We ran r2SCAN+rVV10 on CoGe2Se6 [C2/m] and found that its mass density is 5.23 g/cm3 and its cohesive energy (E_coh) is 3.49 eV atom⁻¹.
When Y3SbO7 [P21/c] is calculated with r2SCAN+rVV10, the mass density is 5.71 g/cm3 and the cohesive energy (E_coh) is 6.47 eV atom⁻¹.
We ran r²SCAN on KMn2Cu2AsSe2 [P4mm] and found that its mass density is 5.11 g/cm3, its energy above the convex hull of competing phases is 94 meV per atom and its cohesive energy (E_coh) is 3.51 eV atom⁻¹.
We ran r2SCAN+rVV10 on Cs3Sb2Sm [P-43m, cubic] and found that its mass density is 3.99 g/cm3 and its energy above the convex hull of competing phases is 286 meV per atom.
We ran r2SCAN+rVV10 on F2S [P42/mnm, tetragonal] and found that its mass density is 1.90 g/cm3, its energy above the convex hull of competing phases is 925 meV per atom and its cohesive energy (E_coh) is 2.22 eV atom⁻¹.
We ran r²SCAN on Sc2IrO5 [C2/c] and found that its mass density is 6.41 g/cm3, its energy above the convex hull of competing phases is 107 meV per atom and its cohesive energy (E_coh) is 6.33 eV atom⁻¹.
When HeK2Po4Rb2Zr [I41/acd, tetragonal] (without spin polarization) is calculated with r²SCAN, the mass density is 4.55 g/cm3 and the cohesive energy (E_coh) is 2.63 eV atom⁻¹.
We ran r2SCAN+rVV10 on LaNbS6Sc2 [R-3m, rhombohedral] and found that its mass density is 3.98 g/cm3, its energy above the convex hull of competing phases is 338 meV per atom and its cohesive energy (E_coh) is 5.57 eV atom⁻¹.
We ran r2SCAN+rVV10 on CoSiTe4 [P4/mmm] and found that its mass density is 6.48 g/cm3, its energy above the convex hull of competing phases is 266 meV per atom, its cohesive energy (E_coh) is 3.21 eV atom⁻¹ and its D(EF) is 0.55 per eV per atom.
When CrNaTe2 [Fd-3m, cubic] is calculated with r2SCAN+rVV10, the mass density is 5.38 g/cm3, the energy above the convex hull of competing phases is 32 meV per atom and the cohesive energy (E_coh) is 3.19 eV atom⁻¹.
When AsBi2Zr5 [Pnma, orthorhombic] (without spin polarization) is calculated with r2SCAN+rVV10, the mass density is 8.88 g/cm3, the cohesive energy (E_coh) is 5.48 eV atom⁻¹ and the D(EF) is 0.702 per eV per atom.
We ran r²SCAN on IrMoNiSi2 [P21/m, monoclinic] and found that its mass density is 10.16 g/cm3, its energy above the convex hull of competing phases is 74 meV per atom, its cohesive energy (E_coh) is 5.87 eV atom⁻¹ and its D(EF) is 0.49 per eV per atom.